formula & case & method & remark & result \\
\hline
ordered W₀.₅Mo₀.₅Se₂ & 2D sheet & DFT (PBE) & - & average nearest-neighbor distance ⟨dNN⟩ 2.543 Å; thickness excluding van der Waals radii 3.349 Å; unit cell dimension a 3.318 Å; unit-cell edge length b 5.749 Å; average Se-site bond length (3 nearest neighbors) 2.544 Å \\
HfSSe & 2D sheet, +0.8% in-plane biaxial strain & DFT (PBEsol) & without LO-TO splitting & highest optical phonon frequency at Γ 303 cm⁻¹ \\